Computed values

Task: estimate the r²SCAN+U+rVV10 result for MnFe2Cl8 in #12 (remark: the magnetic order is undecided).
Answer: total magnetic moment per atom 0.00 μB/atom

Q: What does r²SCAN give for La6FeSn2 in P-62m (wavelength: 633, thickness: 10)?
A: The mean imaginary relative permittivity ε″ due to interband transitions in the 800–2500 nm range is 35.2.

Task: estimate the r²SCAN result for the (11-20) BiScTe3 surface in #160.
Answer: surface energy 0.51 J/m2

Q: What does r²SCAN+rVV10 give for CsHg3Bi in #63?
A: The average volume per atom is 32.8 Å^3/atom.

Q: What does r²SCAN with the gap of HSE06, with independent particles give for Ba6Ni5O15 in R32?
A: The k (film, λ = 365 nm) is 0.10 and the film n at 365 nm is 2.62.

Q: What does r²SCAN give for Zr5Te4 in #87?
A: The total magnetic moment per atom is 0.00 μB/atom.

Task: estimate the HSE06 result for CuCd2BO4 in #121.
Answer: total magnetic moment per atom 0.00 μB/atom

Task: estimate the r²SCANh result for Tl3TaO4 in P63/m.
Answer: optical dielectric constant 3.95, wavenumber of the lowest optical phonon at the Γ point 15 cm^-1 and highest Γ-point phonon frequency including LO–TO splitting 774 cm^-1

Task: estimate the r²SCAN result for BaCu2SnS4 in #152.
Answer: r2SCAN phonon thermal conductivity in the a direction at 300 K from Boltzmann transport theory 1.90 W/m·K, κph(300 K) parallel to b from the Peierls–Boltzmann equation at the r²SCAN level 1.90 W/m·K, r2SCAN BTE lattice thermal conductivity along c at 300 K 1.82 W/m·K, phonon mean free path at 50% cumulative lattice thermal conductivity at 300 K (BTE, r2SCAN) 69.6 nm, average lattice thermal conductivity κL at 300 K without isotope scattering (Boltzmann transport equation, r2SCAN) 1.87 W/m·K and 4-phonon to total scattering rate ratio for heat-carrying modes (phonon BTE, r2SCAN, 300 K) 8.3 %

Task: estimate the r²SCAN+rVV10 result for KPb4S5 in #12.
Answer: incompressibility 50 GPa

Task: estimate the TASK result for KTaWO6 in #46.
Answer: calculated Eg^dir − Eg (TASK) 0.21 eV

Task: estimate the Boltzmann equation in r²SCAN, with Ga's mass set to 300 result for Sr2ScGaO5 in Ima2 (temperature: 300, mass of: Ga, mass: 300.0).
Answer: r2SCAN Boltzmann-transport lattice thermal conductivity κ_lat at 300 K, averaged over x, y and z, with the mass of one element artificially changed 2.87 W/m·K, phonon thermal conductivity κph in the highest-κ direction at 300 K, from the Boltzmann equation with r2SCAN and a modified mass for one element 2.97 W/m·K, smallest principal component of the lattice thermal conductivity tensor at 300 K from the Boltzmann transport equation with r²SCAN and a modified mass for one element 2.69 W/m·K, κ_lat anisotropy ratio (max/min) at 300 K from the r2SCAN phonon BTE with mass substitution on a single element 1.11, isotopically pure average lattice thermal conductivity at 300 K (r2SCAN, BTE, one element's mass changed) 2.88 W/m·K and mean relative phonon linewidth at 300 K (BTE, r2SCAN, one element's mass changed) 3.36 %

Task: estimate the r²SCAN result for Be2PN3 in #36.
Answer: optical dielectric constant 4.34, wavenumber of the lowest optical phonon at the Γ point 332 cm^-1, highest Γ-point phonon frequency including LO–TO splitting 1200 cm^-1, average frequency ω_avg of the polar lattice vibrations 729 cm^-1 and ionic part of the dielectric constant (εs − ε∞) 4.33

Q: What does at 0 K, r²SCAN give for AgMgGaTe3 in #122?
A: The largest component of the clamped Pockels tensor is 5.69 pm/V, the clamped n³r along the optimal direction is 120.72 pm/V and the highest ratio of constant-strain n³r to relative permittivity along the field is 12.15 pm/V.

Task: estimate the r²SCAN result for SnTe2 in I-42d.
Answer: shear modulus of elasticity 7 GPa and modulus of elasticity 18 GPa

Q: What does DD-r²SCANH with spin-orbit coupling give for PbBrCl in #62?
A: The calculated Eg is 4.26 eV.

Q: What does r²SCAN+rVV10 give for Ta3Mo3N4 in #99?
A: The ΔHf is -0.93 eV atom⁻¹.

Q: What does r²SCAN+rVV10 give for Sc3AuO in #140?
A: The incompressibility is 125 GPa.

Task: estimate the r²SCAN result for CaGaP in #62 (remark: without scattering by electrons; metallic, and in good metals electrons carry most of the heat; the lattice part leaves out scattering by electrons, so may be too high).
Answer: r2SCAN phonon thermal conductivity in the a direction at 300 K from Boltzmann transport theory 3.15 W/m·K, κph(300 K) parallel to b from the Peierls–Boltzmann equation at the r²SCAN level 5.68 W/m·K, r2SCAN BTE lattice thermal conductivity along c at 300 K 3.00 W/m·K, average lattice thermal conductivity κL at 300 K without isotope scattering (Boltzmann transport equation, r2SCAN) 3.97 W/m·K and lattice thermal conductivity along the most conductive direction at 300 K (BTE, r2SCAN) 5.68 W/m·K

Task: estimate the r²SCAN's bands fitted to HSE06's (with spin-orbit coupling) result for CaZn2P2 in #164.
Answer: electronic band gap used (HSE06 hybrid functional, spin-orbit effects included) 1.53 eV

Q: What does r²SCAN give for ilmenite-type ZnGeO3?
A: The ΔHf is -1.76 eV atom⁻¹.

Q: What does HSEsol give for Sc2GeTe4 in #12?
A: The total magnetic moment per atom is 0.00 μB/atom.

Q: What does r²SCAN+rVV10 give for the (011) Hf2N2S surface in #71?
A: The ionization energy is 5.83 eV.

Q: What does r²SCAN give for Pt2AgGa in P4/mmm?
A: The root mean square Fermi velocity is 11.69 10⁵ m/s, the plasma frequency along the a axis is 6.62 eV, the plasma frequency for light polarized along b is 6.62 eV and the ωp,c is 7.59 eV.